{"compound": "V4GaGeC2", "space_group": "P-6m2", "method": "PBEsol", "atomic volume [Å3/atom]": 11.5}
{"compound": "Ti5S4", "space_group": "I4/m", "method": "PBEsol", "atomic volume [Å3/atom]": 15.9}
{"compound": "GaAl5SbAs5", "space_group": "Pmm2", "method": "MACE-MPA-0 (machine-learned potential)", "atomic volume [Å3/atom]": 24.3}
{"compound": "Nb2RhCo", "space_group": "P4/mmm", "method": "r²SCAN+rVV10", "atomic volume [Å3/atom]": 14.6}